Computed values

Formula; Symmetry; Case; Theory; Remark; Result
BaMgAg2P2O8; P-3; -; HSE06; -; theoretical minimum direct band gap 5.030 eV
Hf2Ir2Co2GaAl; P-4m2; -; PBEsol; -; volume per atom 14.5 A^3/atom
Hf5Al3; I4/mcm; -; GAM; -; E_form -0.31 eV atom⁻¹
Ca2MgGeN; P4/mmm; -; r2SCAN+SOC; -; near-Fermi-level density of states (DOS, window half-width ≈ 0.2 eV) 0.410 states/eV per atom
potassium hypochromate (K3CrO4); I-42m; -; WC; -; largest local spin magnetic moment μ_spin 0.845 μB
BaAuAl; Pnma; -; r2SCAN; -; near-Fermi-level density of states (DOS, window half-width ≈ 0.4 eV) 0.548 states/eV per atom
Sr3Sb2O8; R-3m; -2% biaxial strain in the (0001) plane; r2SCAN; -; "cell length a 5.815 Å; c-axis length 20.52 Å; mass density 5.259 g/cm^3; avg. NN distance r_NN 2.008 Å; minimum first-shell coordination distance d_min of Sb 1.870 Å; maximum first-shell Sb–neighbour separation r_max 1.875 Å"
TiMoCo3Pt3; P-4m2; -; EAM (force field); -; volume per atom 13.8 A^3/atom
GaSeBr7; Pc; +1% uniaxial strain along [100]; GW (G0W0 from PBEsol); -; theoretical minimum direct band gap 3.828 eV
TaV3Co4Ge4; Pm; -; MACE-MPA-0 (machine-learned potential); -; E_form -0.34 eV atom⁻¹
RuNi6Cu; P4/mmm; -; MACE-MPA-0 (machine-learned potential); -; "VRH shear modulus G 91.51 GPa; Young's modulus (Voigt–Reuss–Hill average) 237.6 GPa; second-order elastic constant C11 276.5 GPa; second-order elastic constant C12 152.6 GPa; second-order elastic constant C13 160.6 GPa; second-order elastic constant C33 263.6 GPa"
ScHI2; R3m; sheared by +3% between the [1-100] and [0001] axes; optB88-vdW; -; hole conductivity effective mass (directional harmonic mean) 0.900 m₀
anti-K2NiF4-type Ca4Bi2O; -; -; PBEsol; -; theoretical E_g 0.76 eV
EuCuSF; P4/nmm; +1% uniaxial deformation along [001]; r2SCAN; -; net magnetic moment μ 1.75 μ_B/atom
PdNi4; C2/m; -; EAM (force field); -; "VRH shear modulus G 62.18 GPa; Young's modulus (Voigt–Reuss–Hill average) 165.2 GPa; VRH Poisson's ratio 0.328; polycrystalline P-wave velocity 5.032 km/s; transverse sound velocity v_t of the polycrystalline aggregate 2.544 km/s; elastic Debye temperature θ_D 373.0 K"
CoPt3Cu4; C2/m; -; SevenNet-l3i5 (machine-learned potential); without LO-TO splitting; ω_max(Γ) 257 1/cm